BiAsSe3 [P21/m] by r2SCAN and r2SCAN+rVV10 (remark: has imaginary modes) => optical permittivity ε_opt 17.8, refraction index 4.22, birefringence Δn 1.478, normal-incidence reflectivity from ε∞ 0.381, optical polarizability 27.1 Å³ per formula unit, frequency of the highest polar LO mode 252 cm⁻¹